DFT results

trigonal Ti2Sn2S7Se in No. 156, substitutional bismuth on the tin site (site 2 of 2), 1 out of 6 by MACE-MPA-0+D3(BJ) (machine-learned potential) -> ΔE_sub 1.26 eV
trigonal In2GaSbAs2 in No. 156, substitutional silicon on the gallium site (next to 3 As and 1 Sb), 1 out of 6 by r²SCAN -> ΔE_sub 1.57 eV
Al3GaO6 in R3, Hg substituting for Ga, 1 in 4 by PBEsol+D3(BJ) (remark: doubtful: it includes the strain energy of another functional's geometry) -> ΔE_sub 6.53 eV
Ba2TiMnO6 in Fm-3m, Na substituting for Ba, 1 in 8 by WC (remark: not the ground state; doubtful: it includes the strain energy of another functional's geometry) -> ΔE_sub 4.52 eV
rhombohedral Cu4SnP10 in No. 160, substitutional oxygen on the phosphorus site (site 1 of 4), 1 out of 20 by MACE-MPA-0 (machine-learned potential) -> ΔE_sub -1.13 eV
tetragonal Ga3Te4 in No. 141, substitutional tin on the gallium site (6-fold site), 1 out of 12 by LDA (remark: doubtful: it includes the strain energy of another functional's geometry) -> ΔE_sub 0.12 eV
vacancy-ordered double perovskite Cs2TiCl6, substitutional oxygen on the chlorine site, 1 out of 24 by LDA (remark: doubtful: the cell isn't fully relaxed) -> ΔE_sub 1.18 eV
cubic HfN in No. 216, substitutional boron on the nitrogen site, 1 out of 16 by GGA-PBEsol -> ΔE_sub 2.90 eV